Relaxed structures from a DFT study of cyclo[C(CHC)CHCHCHCH] adsorbed on Al/Ru-terminated RuAl(110)

They can include metastable forms and reference structures, such as a clean host or a free molecule. Learned potentials proposed many of the starting structures, and made any amorphous part.

A slab (Al32C7H5Ru32), relaxed in rev-vdW-DF2 with the first 32 atoms held:
76
Lattice="10.3674 0 0 -3.4558 9.7744 0 0 0 22.5" pbc="T T F"
Ru 0.864 1.222 6
Al 3.456 1.222 6
Ru 6.048 1.222 6
Al 8.639 1.222 6
Al 0 3.665 6
Ru 2.592 3.665 6
Al 5.184 3.665 6
Ru 7.776 3.665 6
Ru -0.864 6.109 6
Al 1.728 6.109 6
Ru 4.32 6.109 6
Al 6.912 6.109 6
Al -1.728 8.553 6
Ru 0.864 8.553 6
Al 3.456 8.553 6
Ru 6.048 8.553 6
Al 0 0 8.116
Ru 2.592 0 8.116
Al 5.184 0 8.116
Ru 7.776 0 8.116
Ru -0.864 2.444 8.116
Al 1.728 2.444 8.116
Ru 4.32 2.444 8.116
Al 6.912 2.444 8.116
Al -1.728 4.887 8.116
Ru 0.864 4.887 8.116
Al 3.456 4.887 8.116
Ru 6.048 4.887 8.116
Ru -2.592 7.331 8.116
Al 0 7.331 8.116
Ru 2.592 7.331 8.116
Al 5.184 7.331 8.116
Ru 0.877 1.235 10.205
Al 3.47 1.209 10.218
Ru 6.064 1.218 10.226
Al 8.64 1.23 10.228
Al 0.008 3.686 10.153
Ru 2.599 3.662 10.2
Al 5.178 3.659 10.209
Ru 7.773 3.661 10.222
Ru -0.878 6.113 10.214
Al 1.723 6.103 10.225
Ru 4.317 6.092 10.194
Al 6.919 6.112 10.234
Al 3.445 8.536 10.2
Ru 0.86 8.559 10.214
Ru 6.054 8.555 10.237
Al -1.711 8.542 10.283
Al 0.09 0.016 12.198
Al 5.189 0.002 12.347
Al 1.765 2.412 12.316
Ru 4.308 2.441 12.306
Al 6.859 2.49 12.324
Ru 0.792 4.793 12.293
Ru 5.971 4.894 12.304
Al 8.558 4.917 12.336
Al 0.037 7.272 12.287
Ru 2.612 7.331 12.31
Al 5.172 7.332 12.29
Ru 7.781 0.052 12.395
Ru -0.853 2.494 12.404
Al 3.388 4.88 12.35
Ru -2.583 7.309 12.484
Ru -0.846 9.72 12.479
C 8.933 1.141 13.615
C 1.32 0.134 14.401
C 9.103 0.023 14.475
C -1.067 8.948 14.513
C 6.946 9.169 14.506
C -1.694 7.601 14.559
C 7.249 7.756 14.638
H 1.37 1.145 14.804
H -1.164 6.74 14.967
H 6.553 7.022 15.04
H -0.156 9.162 15.075
H 4.838 9.413 15.107

A slab (Al32C7H5Ru32), relaxed in rev-vdW-DF2 with the first 32 atoms held:
76
Lattice="10.3674 0 0 -3.4558 9.7744 0 0 0 22.5" pbc="T T F"
Ru 0.864 1.222 6
Al 3.456 1.222 6
Ru 6.048 1.222 6
Al 8.639 1.222 6
Al 0 3.665 6
Ru 2.592 3.665 6
Al 5.184 3.665 6
Ru 7.776 3.665 6
Ru -0.864 6.109 6
Al 1.728 6.109 6
Ru 4.32 6.109 6
Al 6.912 6.109 6
Al -1.728 8.553 6
Ru 0.864 8.553 6
Al 3.456 8.553 6
Ru 6.048 8.553 6
Al 0 0 8.116
Ru 2.592 0 8.116
Al 5.184 0 8.116
Ru 7.776 0 8.116
Ru -0.864 2.444 8.116
Al 1.728 2.444 8.116
Ru 4.32 2.444 8.116
Al 6.912 2.444 8.116
Al -1.728 4.887 8.116
Ru 0.864 4.887 8.116
Al 3.456 4.887 8.116
Ru 6.048 4.887 8.116
Ru -2.592 7.331 8.116
Al 0 7.331 8.116
Ru 2.592 7.331 8.116
Al 5.184 7.331 8.116
Ru 0.87 1.219 10.2
Al 3.449 1.216 10.209
Ru 6.044 1.219 10.222
Al 8.647 1.243 10.154
Ru 2.588 3.649 10.194
Al -0.006 3.66 10.225
Al 5.19 3.67 10.234
Ru 7.761 3.671 10.214
Ru -0.869 6.116 10.214
Al 1.716 6.093 10.199
Ru 4.325 6.112 10.237
Al -1.715 8.54 10.218
Ru 0.88 8.55 10.226
Al 3.455 8.562 10.228
Ru 6.06 8.566 10.204
Al 6.927 6.099 10.283
Al 5.27 7.348 12.197
Ru 2.578 0 12.306
Al 5.128 0.049 12.323
Al 1.659 2.439 12.35
Ru 9.431 2.351 12.294
Ru 4.243 2.452 12.304
Al 6.829 2.475 12.337
Al -1.693 4.83 12.288
Ru 0.882 4.89 12.309
Al 3.442 4.89 12.291
Al 0.002 7.335 12.348
Al -3.421 9.744 12.316
Ru 7.785 0.051 12.404
Ru 2.594 7.385 12.394
Ru 6.055 4.868 12.486
Ru 7.79 7.279 12.477
C 3.749 8.471 13.614
C 6.504 7.471 14.402
C 7.574 6.512 14.513
C 5.219 6.73 14.509
C 3.92 7.358 14.479
C 6.948 5.165 14.56
C 5.523 5.318 14.64
H 6.553 8.483 14.804
H 7.478 4.304 14.968
H 4.827 4.584 15.045
H -1.884 6.727 15.076
H 3.11 6.971 15.106

A slab (Al32C7H5Ru32), relaxed in rev-vdW-DF2 with the first 32 atoms held:
76
Lattice="10.3674 0 0 -3.4558 9.7744 0 0 0 22.5" pbc="T T F"
Ru 0.864 1.222 6
Al 3.456 1.222 6
Ru 6.048 1.222 6
Al 8.639 1.222 6
Al 0 3.665 6
Ru 2.592 3.665 6
Al 5.184 3.665 6
Ru 7.776 3.665 6
Ru -0.864 6.109 6
Al 1.728 6.109 6
Ru 4.32 6.109 6
Al 6.912 6.109 6
Al -1.728 8.553 6
Ru 0.864 8.553 6
Al 3.456 8.553 6
Ru 6.048 8.553 6
Al 0 0 8.116
Ru 2.592 0 8.116
Al 5.184 0 8.116
Ru 7.776 0 8.116
Ru -0.864 2.444 8.116
Al 1.728 2.444 8.116
Ru 4.32 2.444 8.116
Al 6.912 2.444 8.116
Al -1.728 4.887 8.116
Ru 0.864 4.887 8.116
Al 3.456 4.887 8.116
Ru 6.048 4.887 8.116
Ru -2.592 7.331 8.116
Al 0 7.331 8.116
Ru 2.592 7.331 8.116
Al 5.184 7.331 8.116
Ru 0.88 1.23 10.178
Al 3.468 1.236 10.231
Ru 6.077 1.195 10.224
Al 8.647 1.25 10.216
Al 5.183 3.634 10.24
Al -0.004 3.667 10.231
Ru 2.586 3.671 10.19
Ru 7.763 3.675 10.2
Ru -0.881 6.125 10.241
Al 1.716 6.11 10.175
Ru 4.304 6.076 10.174
Al 6.924 6.109 10.219
Al -1.734 8.548 10.245
Ru 0.859 8.55 10.217
Al 3.441 8.542 10.24
Ru 6.061 8.557 10.238
Al 5.197 7.227 12.106
Al -0.028 0.083 12.237
Ru 2.553 0.025 12.305
Al 5.132 0.01 12.301
Ru 4.321 2.429 12.334
Al 6.915 2.425 12.346
Ru -0.864 2.464 12.324
Al 1.717 2.49 12.33
Al 3.513 4.841 12.319
Al -1.641 4.875 12.286
Ru 6.118 4.878 12.32
Ru 0.942 4.975 12.296
Al -0.017 7.372 12.313
Ru 4.311 9.733 12.43
Ru 2.63 7.29 12.469
Ru 7.706 7.365 12.861
C 3.858 8.189 13.63
C 4.932 8.698 14.41
C 6.224 7.965 14.541
H 5.676 5.758 14.603
C 6.461 6.526 14.554
C 7.862 6.304 14.816
C -2.857 8.59 14.752
C -1.861 7.573 14.935
H -2.707 9.659 14.897
H 8.321 5.335 15.009
H -0.822 7.739 15.212
H 4.722 9.381 15.242

A slab (Al32C7H5Ru32), relaxed in rev-vdW-DF2 with the first 32 atoms held:
76
Lattice="10.3674 0 0 -3.4558 9.7744 0 0 0 22.5" pbc="T T F"
Ru 0.864 1.222 6
Al 3.456 1.222 6
Ru 6.048 1.222 6
Al 8.639 1.222 6
Al 0 3.665 6
Ru 2.592 3.665 6
Al 5.184 3.665 6
Ru 7.776 3.665 6
Ru -0.864 6.109 6
Al 1.728 6.109 6
Ru 4.32 6.109 6
Al 6.912 6.109 6
Al -1.728 8.553 6
Ru 0.864 8.553 6
Al 3.456 8.553 6
Ru 6.048 8.553 6
Al 0 0 8.116
Ru 2.592 0 8.116
Al 5.184 0 8.116
Ru 7.776 0 8.116
Ru -0.864 2.444 8.116
Al 1.728 2.444 8.116
Ru 4.32 2.444 8.116
Al 6.912 2.444 8.116
Al -1.728 4.887 8.116
Ru 0.864 4.887 8.116
Al 3.456 4.887 8.116
Ru 6.048 4.887 8.116
Ru -2.592 7.331 8.116
Al 0 7.331 8.116
Ru 2.592 7.331 8.116
Al 5.184 7.331 8.116
Ru 0.861 1.219 10.2
Al 3.461 1.239 10.215
Ru 6.042 1.219 10.245
Al 8.633 1.218 10.208
Al -0.029 3.655 10.222
Ru 2.573 3.662 10.201
Ru 7.747 3.658 10.229
Ru -0.868 6.117 10.195
Al 1.709 6.107 10.19
Ru 4.321 6.096 10.217
Al 6.925 6.083 10.216
Al -1.699 8.569 10.207
Ru 0.887 8.552 10.229
Al 3.467 8.561 10.244
Ru 6.075 8.577 10.178
Al 5.168 3.655 10.288
Al 5.406 7.295 12.146
Al 3.373 4.896 12.223
Ru 2.606 0.05 12.297
Al 5.155 0.061 12.329
Al 6.916 2.383 12.313
Ru 9.476 2.355 12.31
Al 1.69 2.461 12.321
Al 8.643 4.836 12.312
Ru 0.802 4.904 12.285
Ru -2.463 7.339 12.285
Al -3.416 9.752 12.341
Ru 2.586 7.317 12.37
Al 0.04 7.379 12.354
Ru 4.312 2.554 12.542
Ru 6.071 4.918 12.48
Ru 4.348 9.597 12.525
C 3.992 7.984 13.605
C 4.564 5.463 14.183
C 3.714 6.718 14.238
C 3.929 4.069 14.283
C 5.017 3.128 14.504
C 6.266 3.932 14.546
C 5.953 5.331 14.577
H 2.977 3.961 14.814
H 7.206 3.521 14.924
H 6.572 6.138 14.971
H 3.074 6.742 15.133
H 4.898 2.27 15.173

A slab (Al32C7H5Ru32), relaxed in rev-vdW-DF2 with the first 32 atoms held:
76
Lattice="10.3674 0 0 -3.4558 9.7744 0 0 0 22.5" pbc="T T F"
Ru 0.864 1.222 6
Al 3.456 1.222 6
Ru 6.048 1.222 6
Al 8.639 1.222 6
Al 0 3.665 6
Ru 2.592 3.665 6
Al 5.184 3.665 6
Ru 7.776 3.665 6
Ru -0.864 6.109 6
Al 1.728 6.109 6
Ru 4.32 6.109 6
Al 6.912 6.109 6
Al -1.728 8.553 6
Ru 0.864 8.553 6
Al 3.456 8.553 6
Ru 6.048 8.553 6
Al 0 0 8.116
Ru 2.592 0 8.116
Al 5.184 0 8.116
Ru 7.776 0 8.116
Ru -0.864 2.444 8.116
Al 1.728 2.444 8.116
Ru 4.32 2.444 8.116
Al 6.912 2.444 8.116
Al -1.728 4.887 8.116
Ru 0.864 4.887 8.116
Al 3.456 4.887 8.116
Ru 6.048 4.887 8.116
Ru -2.592 7.331 8.116
Al 0 7.331 8.116
Ru 2.592 7.331 8.116
Al 5.184 7.331 8.116
Ru 0.874 1.235 10.221
Al 3.475 1.234 10.212
Ru 6.074 1.218 10.228
Al 8.661 1.245 10.226
Al 0.006 3.679 10.181
Ru 2.592 3.659 10.2
Al 5.19 3.682 10.225
Ru 7.777 3.66 10.235
Ru -0.885 6.114 10.211
Al 1.707 6.097 10.223
Ru 4.309 6.097 10.194
Al -1.72 8.549 10.195
Al 3.434 8.53 10.171
Ru 0.858 8.557 10.202
Ru 6.038 8.563 10.241
Al 6.907 6.104 10.285
Al 5.127 7.313 12.245
Ru 7.74 0.009 12.338
Ru 4.332 2.488 12.303
Al 6.887 2.511 12.332
Ru 0.824 4.803 12.307
Al 3.402 4.905 12.311
Al 8.629 4.863 12.312
Al 0.015 7.273 12.332
Ru 2.553 7.366 12.272
Al -3.352 9.728 12.268
Ru -0.8 9.748 12.272
Al 5.174 0.052 12.352
Al 1.776 2.408 12.352
Ru -2.54 7.332 12.418
Ru -0.831 2.389 12.468
Ru 6.012 4.945 12.47
C 8.915 1.012 13.643
C 7.059 8.286 14.407
C 6.029 6.168 14.495
C 7.324 6.864 14.468
C 4.918 9.756 14.47
C 5.602 8.467 14.574
C 5.019 7.183 14.683
H 3.95 6.988 14.806
H -2.624 9.024 14.834
H 5.913 5.134 14.865
H -2.168 6.443 14.964
H 7.562 0.2 15.172
